DFT-r2SCAN predicts that an O atom (bonded to 1 In, 1 Ga and 1 Zn; 2.85 Å from the defect) at an O vacancy holding one H (charge -1; as H on metal; the missing O was bonded to 1 In, 1 Ga and 1 Zn; nearest metals In at 1.7 Å, Zn at 1.8 Å, Ga at 2.3 Å, In at 3.7 Å and In at 4.2 Å) in amorphous InGaZnO4 of low density (4.75 g/cm³) (remark: such values missed their lab check; a learned potential made the glass; metals trap two of the electrons, and in HSE06 such forms are almost never as stable as charge +1) has a quadrupole coupling C_Q of ¹⁷O of 3.94 MHz and a field-gradient asymmetry η of 0.65.